Computed values

r²SCAN run on Sr₂PdZn₄Ga₃ intermetallic (P-4m2, #115) finished: Pd 4d electron count per atom (filled states) = 9.5, normalized first moment of the occupied Pd 4d projected density of states about E_F = -2.91 eV, Zn 3d electron count per atom (filled states) = 10, normalized first moment of the occupied Zn 3d projected density of states about E_F = -7.40 eV, Ga 4s electron count per atom (filled states) = 1.6, normalized first moment of the occupied Ga 4s projected density of states about E_F = -6.26 eV
r2SCAN+rVV10 run on NaTl₂YCl₆ (sodium thallium yttrium chloride) (P2₁/c, #14) finished: Tl 6s electron count per atom (filled states) = 2.0, barycentre of the filled part of the Tl 6s band referenced to the valence band edge E_v = -2.65 eV, Tl 6p electron count per atom (filled states) = 0.7, Y 4d electron count per atom (filled states) = 1.6, Cl 3p electron count per atom (filled states) = 5.5, barycentre of the filled part of the Cl 3p band referenced to the valence band edge E_v = -1.64 eV
r²SCAN run on HfNi₃ intermetallic (P6₃/mmc, #194) finished: Hf 5d electron count per atom (filled states) = 3.3, normalized first moment of the occupied Hf 5d projected density of states about E_F = -3.18 eV, Ni 3d electron count per atom (filled states) = 8.8, normalized first moment of the occupied Ni 3d projected density of states about E_F = -2.21 eV
r²SCAN run on TaWFe4 (F-43m) finished: Ta 5d electron count per atom (filled states) = 4.1, normalized first moment of the occupied Ta 5d projected density of states about E_F = -2.59 eV, W 5d electron count per atom (filled states) = 5.1, normalized first moment of the occupied W 5d projected density of states about E_F = -2.41 eV, Fe 3d electron count per atom (filled states) = 6.7, normalized first moment of the occupied Fe 3d projected density of states about E_F = -2.76 eV